Computed values

compound & symmetry & system & theory & remark & result \\
\hline
Al2RuGa3 & R-3m & on the lattice of Mg2RuGa3 & DFT (PBEsol) & - & resistivity times mean free path, ρλ (along c) 16.35 10⁻¹⁶ Ω m² \\
Rh2NiInB & P4/mmm & - & DFT (PBEsol) & - & resistivity times mean free path, ρλ (along c) 85.77 10⁻¹⁶ Ω m²; Poisson's ratio (Hill average) 0.311; longitudinal speed of sound in a polycrystal 5.759 km/s; transverse speed of sound in a polycrystal 3.018 km/s; elastic Debye temperature 427.9 K \\
tetragonal ordered Ge$_{0.5}$Si$_{0.5}$ & P4/nmm & on the lattice of PdSi & DFT (PBEsol) & - & resistivity times mean free path, ρλ (along c) 4.493 10⁻¹⁶ Ω m² \\
Ca2Al3Ge & P-6m2 & - & r2SCAN meta-GGA & - & resistivity times mean free path, ρλ (along c) 48.34 10⁻¹⁶ Ω m² \\
tetragonal HfAlSe & P4/nmm & on the lattice of HfGaSe & r2SCAN meta-GGA & doubtful: two programs disagree under PBEsol & resistivity times mean free path, ρλ (along c) 62.69 10⁻¹⁶ Ω m² \\
tetragonal CaMgAu$_2$Si & I$\bar{4}$m2 & - & DFT (PBEsol) & - & resistivity times mean free path, ρλ (along c) 12.20 10⁻¹⁶ Ω m² \\
LiAu2ZnAl & P3m1 & on the lattice of MgAu2ZnAl & r2SCAN meta-GGA & - & resistivity times mean free path, ρλ (along c) 8.017 10⁻¹⁶ Ω m² \\
Sc2P & P4/nmm & - & r2SCAN meta-GGA & - & resistivity times mean free path, ρλ (along c) 83.02 10⁻¹⁶ Ω m² \\